Computed values

CaGaIrTi (F-43m); hybrid DFT (HSE06); average volume per atom: 16.5 Å³ per atom
Ba4Si3GeN8 (P-4); DFT-PBEsol; hole eff. mass (directional harmonic avg.): 0.871 m₀; median optical transition energy E_med: 6.580 eV
AuIn (Cmcm), (001) surface, 8.5 Å film; hybrid DFT (HSE06); mean density of states in a window of roughly ±0.2 eV centred on EF: 0.379 states/eV per atom
CuS2Y (P212121), (001)-oriented surface, film thickness 12.4 Å; hybrid DFT (HSE06); ionization energy: 6.21 eV
Ba3Hf2O9V (P-3m1), neutral Cu interstitial, 30-atom host supercell; DFT (r2SCAN) (remark: doubtful); mean density of states in a window of roughly ±0.4 eV centred on EF: 0.136 states/eV per atom
Sc2Ir6B (Fm-3m), (111) surface, 4.6 Å film; DFT-PBEsol; work function: 4.92 eV
AuV8 (I4/mmm), (110)-oriented surface, film thickness 18.8 Å; DFT (r2SCAN); average distance from each atom to its closest neighbor: 2.539 angstrom; distance between the top and bottom atomic planes of the slab: 17.00 angstrom; minimum nearest-neighbour distance: 2.443 angstrom
FeSi-type RuSi (P213), Ir replacing Ru, 6.25% Ir doping; DFT-PBEsol (remark: doubtful); M_tot per cell: 0.471 Bohr magnetons; maximum spin magnetic moment on a single atom: 0.056 Bohr magnetons
N7NbTa6 (Amm2), neutral N vacancy (site 4 of 4), 28-atom host supercell; r2SCAN+SOC; mean density of states in a window of roughly ±0.4 eV centred on EF: 0.191 states/eV per atom
ZrTiSi, (001) film, about 7 Å thick (on the ordered crystal's own axes); hybrid DFT (HSE06); work function: 3.17 eV
GeSY (P4/nmm), (101)-oriented surface, film thickness 13.7 Å; DFT (r2SCAN); calculated Eg: 0.00 eV
HfNbSi6Ti (Imm2), (110)-oriented surface, film thickness 4.6 Å; hybrid DFT (HSE06) (remark: doubtful: it includes the strain energy of another functional's geometry); surface formation energy: 1.55 J/m^2